Calculated properties

4H-SiC in P63mc, Cd on C's site, on the 2b site with 4 Si neighbours at a mean 1.88 Å by r2SCAN meta-GGA (remark: this charge state isn't settled) => nearest-neighbour distance dNN of Cd (neighbour: Si), charge +2 2.31 Å, Cd displacement from the ideal lattice site, charge state +2 0.10 Å, nearest-neighbour distance dNN of Cd (neighbour: Si), charge +1 2.25 Å, Cd displacement from the ideal lattice site, charge state +1 0.09 Å, nearest-neighbour distance dNN of Cd (neighbour: Si), charge 0 2.24 Å, Cd displacement from the ideal lattice site, charge state 0 0.07 Å